At the HSE level, NaPaTe₂ (sodium protactinium telluride) [R3̄m] shows a computed bandgap of 0.00 eV. At the HSE level, CuGePS [R3m] shows a computed bandgap of 0.64 eV. At the r²SCAN level, Pt₈Ge₂B [C2/m] shows a computed bandgap of 0.00 eV. According to r²SCAN, YSc3Zn8 [P3m1] has a computed bandgap of 0.00 eV. At the HSE level, Pd₂AuO₄ (palladium gold oxide) [I4₁/a] shows a computed bandgap of 0.00 eV. At the r²SCAN level, IrCu3 [R-3m] shows a computed bandgap of 0.00 eV. At the r²SCAN level, RbNaCeF₆ (rubidium sodium cerium fluoride) [P3̄1c] shows a computed bandgap of 3.55 eV. According to HSE, ScNbC₂ (scandium niobium carbide) [R3̄m] has a computed bandgap of 0.00 eV. According to HSE, BaCu2SnSe4 [I222] has a computed bandgap of 1.33 eV. Measurements on BaCu2SnSe4 (Ama2) find a band gap of 1.8 eV. At the HSE level, CuGaTeS [Cc] shows a computed bandgap of 1.63 eV. At the HSE level, NH₄B₃O₅ [C2/c] shows a computed bandgap of 7.68 eV. At the r²SCAN level, La2PtAl [Amm2] shows a computed bandgap of 0.00 eV. According to HSE, NaZrBr4 [P2/m] has a computed bandgap of 1.29 eV. At the HSE level, PrGdOs₂P₂O₂ [P4mm] (remark: 4f levels left out) shows a computed bandgap of 0.00 eV. According to HSE, C14H14N4O7 [P21] has a computed bandgap of 2.61 eV. According to r²SCAN+rVV10, Rb₂PbHgI₆ (rubidium lead mercury iodide) [P1] has a computed bandgap of 2.15 eV. According to HSE, CuRuO₄ (copper ruthenium oxide) [Pnc2] has a computed bandgap of 1.10 eV. According to HSE, Sr₂Ca₃As₃ (strontium calcium arsenide) [P6₃/mcm] has a computed bandgap of 0.00 eV. At the HSE level, FGT [P6₃/mmc] shows a computed bandgap of 0.00 eV. At the HSE level, RbZrVF₇ (rubidium zirconium vanadium fluoride) [Cmcm] shows a computed bandgap of 3.41 eV. According to HSE, BaB2S4 [P21/c] has a computed bandgap of 3.66 eV. At the HSE level, alpha-dysprosium(III) sulfide (remark: 4f levels left out) shows a computed bandgap of 1.48 eV. Measurements on it find a band gap of 1.77 eV (orthorhombic). According to r²SCAN, Pd₈Ga₂Bi intermetallic [C2/m] has a computed bandgap of 0.00 eV. At the r²SCAN level, Ba2ZnIn3Al4 [P-4m2] shows a computed bandgap of 0.00 eV. According to HSE, Ba₂NiF₆ (barium nickel fluoride) [P3̄m1] has a computed bandgap of 6.60 eV. At the r²SCAN level, TaNiRhZn [I-4m2] shows a computed bandgap of 0.00 eV. According to r²SCAN, ScNbCoRu intermetallic [F4̄3m] has a computed bandgap of 0.00 eV. At the HSE level, Sb₂P₄O₁₃ [C2/c] shows a computed bandgap of 5.96 eV. According to HSE, Gd₇CoI₁₂ (gadolinium cobalt iodide) [P1] has a computed bandgap of 0.48 eV. According to HSE, tin sesquiselenide [Cc] has a computed bandgap of 1.26 eV. At the HSE level, FrMg4Bi2Sb [P4/mmm] shows a computed bandgap of 1.34 eV. According to HSE, Mn₂TiS₄ (manganese titanium sulfide) [Imma] has a computed bandgap of 0.00 eV.